DFT results

## aluminum nitride (AlN), Pd dopant on an Al site (Pd_Al), charge +2, spin 1/2, about Cs symmetry, nucleus: N with 3 Al at 1.94 to 1.96 Å and 1 Pd at 1.96 Å, 1.96 Å from the atom with the most spin
HSE06 results
principal ¹⁴N hyperfine value (smallest in size): -1.41 MHz
principal ¹⁴N hyperfine value (middle in size): -2.85 MHz
principal ¹⁴N hyperfine value (largest in size): 7.93 MHz
core-polarization part of the isotropic ¹⁴N hyperfine coupling: -2.36 MHz

## BN (F-43m), Cr on B's site, charge -2, spin 5/2, about Td symmetry, nucleus: N with 4 B at 1.55 to 1.59 Å, 3.0 Å from the atom with the most spin, mean of 12 alike
HSE06 results
principal ¹⁴N hyperfine value (smallest in size): 1.44 MHz
principal ¹⁴N hyperfine value (middle in size): 1.44 MHz
principal ¹⁴N hyperfine value (largest in size): 2.10 MHz
core-polarization part of the isotropic ¹⁴N hyperfine coupling: -0.03 MHz

## wurtzite GaN (P63mc), As on N's site next to interstitial H, charge 0, spin 1/2, about Cs symmetry, nucleus: N with 4 Ga at 1.90 to 1.96 Å, 1.96 Å from the atom with the most spin, mean of 2 alike
HSE06 results
remark: this charge is never the stable one
principal ¹⁴N hyperfine value (smallest in size): 25.4 MHz
principal ¹⁴N hyperfine value (middle in size): 25.4 MHz
principal ¹⁴N hyperfine value (largest in size): 34.5 MHz
core-polarization part of the isotropic ¹⁴N hyperfine coupling: -2.51 MHz